First-principles data

formula	space group	system	method	remark	electron effective mass m* [m0]
SnSSe	P21/m	sheet, 2 layers	PBE+D3(BJ)	doubtful	0.33